monoclinic Sc₄SbTe₃ [C2/m, #12], iodine at the tellurium position (I_Te) (site 1 of 2), 1 in 18
functional: HSE06
density of states within about 0.4 eV of the Fermi level: 0.530 states/eV per atom